| Crystal | Case | Theory | Remark | Result |
|---|---|---|---|---|
| wurtzite AlN with 8.33% Ca and 8.33% Zr on the cation sublattice | (0001) film with εxx = εyy = -3% in the film plane, one Al40Ca4Zr4N48 SQS supercell, all dipoles reversed together via the layered hexagonal structure | r²SCAN+rVV10 | not checked against measurements | ferroelectric switching energy barrier 582.2 meV per formula unit; end-point energy difference of the switching path (final minus initial) at fixed dopant arrangement 19.0 meV per formula unit; spontaneous polarisation along c, taken as half the switched charge 138.4 μC cm⁻² |
| polar orthorhombic (Pca21) Hf0.5Zr0.5O2 with Er on 6.25% of the cation sites and compensating vacancies on 1.56% of the O sites | (111) film at 0% biaxial strain, one quasi-random Hf15Zr15Er2O63 cell, uniform polarization reversal through the tetragonal structure | r²SCAN+rVV10 | not checked against measurements | ferroelectric switching energy barrier 48.1 meV per formula unit; end-point energy difference of the switching path (final minus initial) at fixed dopant arrangement 14.6 meV per formula unit; spontaneous polarisation along c, taken as half the switched charge 49.0 μC cm⁻²; out-of-plane component of the spontaneous polarization (Ps) 28.5 μC cm⁻² |